Q: What does r2SCAN+rVV10 give for a (110)-oriented Co2 Ni1 Y3 surface in P4/mmm (7.0 Å film)?
A: The total magnetic moment per atom is 0.21 μB per atom.

Task: estimate the HSE06 result for a sheet of cobalt(II) fluorosulfate in P-3 (2 layers).
Answer: total magnetic moment per atom 0.27 μB per atom

Q: What does r²SCAN give for Sc2Fe3Si in P63/mmc?
A: The total magnetic moment per atom is 0.87 μB per atom.

Q: What does rSCAN give for Sr3Fe2SnO9 in P-3m1?
A: The total magnetic moment per atom is 0.53 μB per atom.